Simulation summary

With RPBE on r²SCAN geometries, we obtain for dissolved La in trinickel silicide [#221] (element-rich limits at μi = μi(pure element) or where a vacancy formation energy reaches zero, other compounds neglected) (remark: the same calculation in r2SCAN missed its lab check; this route is in doubt) an equilibrium activation energy Q for diffusion via Ni vacancies in the Ni-rich limit, measured from its lowest-energy site of 4.06 eV and a Q (V_Ni mechanism, equilibrium, Si-rich, from the most stable site) of 1.22 eV.
Calculations on dissolved Mn in Ni2Al3 [#164] (element-rich limits at μi = μi(pure element) or where a vacancy formation energy reaches zero, other compounds neglected) with optB86b-vdW on r²SCAN geometries (remark: the same calculation in r2SCAN missed its lab check; this route is in doubt) yield an equilibrium activation energy Q for diffusion via Ni vacancies in the Ni-rich limit, measured from its lowest-energy site of 5.52 eV, a Q (V_Al mechanism, equilibrium, Ni-rich, from the most stable site) of 2.59 eV, a Q (V_Ni mechanism, equilibrium, Al-rich, from the most stable site) of 2.64 eV and an equilibrium activation energy Q for diffusion via Al vacancies in the Al-rich limit, measured from its lowest-energy site of 4.85 eV.